Simulation summary

compound; symmetry; system; method; remark; result
orthorhombic Ir5Ta3; Cmmm; neutral vacant Ta site (next to 10 Ir and 2 Ta), 32-atom supercell; r2SCAN meta-GGA; -; "mean outward shift of the defect site's first shell of neighbours -0.025 Å; largest shift of a host atom 0.226 Å"
rhombohedral C2SiTi; R3m; vanadium-on-Ti substitution (site 2 of 2), 1/8 substitution; revTPSS; doubtful; "net spin moment of the cell 0.263 μB; largest spin moment on one atom 0.039 μB"
monoclinic CoO6ReSr2; P21/c; -; AM05; not the ground state; largest spin moment on one atom 2.245 μB
monoclinic Cu2HfS3(010) slab; P21/m; 5.5 Å thick layer; SevenNet-l3i5 (machine-learned potential); -; surface energy 0.55 J/m2
MoPdPt; -; (110)-oriented film, thickness: approx. 11 Å, indexing: ordered cell, substitution: Ni for outermost Pd; GGA-PBEsol; -; work function 5.16 eV
Heusler YAu2In; Fm-3m; (110) surface, 4.9 Å film; GGA-PBEsol; -; computed band gap 0.00 eV
SSe7Sn4; -; two-dimensional crystal; r2SCAN meta-GGA; -; "computed widest gap near the Fermi level 1.120 eV; computed gap between filled and empty levels 1.120 eV"
monoclinic SbScSeTe2; C2/m; two-dimensional crystal, 2-layer-thick film; r²SCAN+D3(BJ)+SOC; -; ionization energy 5.26 eV
Nb6Mn3O11; P-3m1; neutral Mn vacancy (6-fold site), 40-atom cell; r2SCAN meta-GGA; not the ground state; "computed widest gap near the Fermi level 0.530 eV; computed gap between filled and empty levels 0.000 eV"
monoclinic aluminum niobate; -; La-on-Nb substitution, 1/6 substitution; HISS; -; "computed widest gap near the Fermi level 5.618 eV; computed gap between filled and empty levels 5.618 eV"
monoclinic Ge3SSn2Te4; Cm; -; mBJ; -; mean electron effective mass 0.27 m_e
orthorhombic MnRh3Sc2(100) slab; Cmmm; 4.4 Å thick layer; r2SCAN meta-GGA; -; work function 4.10 eV
ZrTi7C4; Pm; neutral C vacancy (site 1 of 3), 36-atom cell, from the pure elements; r²SCAN+SOC; doubtful: it includes the strain energy of another functional's geometry; formation energy 2.99 eV
monoclinic Ga3Mg2Pd2(001) slab; C2/m; 18.6 Å thick layer; WC; doubtful: it includes the strain energy of another functional's geometry; surface energy 1.39 J/m2
Ta2Pt2AlIn; P-4m2; -; PET-OMat-S (machine-learned potential); -; bulk modulus 167 GPa
tetragonal Hg4SSeTe2; I-42m; neutral Hg antisite on the S site, pure-element reservoirs, 32-atom supercell; HSE06 hybrid DFT; doubtful: it includes the strain energy of another functional's geometry; formation energy 1.84 eV